DFT results

4H-SiC (space group P63mc), Ru on C's site, 4H polytype, quasi-cubic (k) C site, neutral, 1e20 defects/cm³; r2SCAN + T-matrix and Boltzmann transport (remark: this method missed its lab check); κL (⊥ c, 300 K): 163 W/mK; lattice thermal conductivity along the c axis at room temperature: 145 W/mK